Calculated properties

* spinel Al2CdO4 (Fd-3m), ε_[001] = -1.6%, uniaxial: HSE06@PBE computed minimum direct energy gap 4.412 eV